DFT results

- AlCaSbO in P6₃mc: HSE calculated electronic band gap 2.00 eV
- In₄Si₃GeO₁₄ in P1: GGA-PBEsol (remark: doubtful: the cell isn't fully relaxed) calculated electronic band gap 2.57 eV
- B19 PtV, +4.5% uniaxial deformation along [001]: v2-sregTM calculated electronic band gap 0.00 eV
- Ga₃PAsSb in Imm2: HSE calculated electronic band gap 1.06 eV
- zinc hafnium sulfide ZnHfS₃ in R3̄c: RS-DDH calculated electronic band gap 1.85 eV
- indium gallium aluminum phosphide In₃Ga₂AlP₆ in C222, cell parameters taken from In₃Ga₂AlAs₆: PBEsol+D3 calculated electronic band gap 0.47 eV
- Ruddlesden-Popper ZrBa₂O₄, ε_biax = -1.5% in the (001) plane: GW (G0W0 from r2SCAN) calculated electronic band gap 4.79 eV
- barium bismuth sulfide BaBi₂S₆ in P3̄1m: evGW@r2SCAN calculated electronic band gap 1.29 eV
- BiTeO in I4/mmm: HSE (remark: doubtful) calculated electronic band gap 0.25 eV
- AlSiAs in Cm: HSE calculated electronic band gap 1.66 eV
- CsRbPb2Br6 in Pmn21: DFT-LDA calculated electronic band gap 2.56 eV
- Zr2PdCu in P4/mmm: HSE calculated electronic band gap 0.00 eV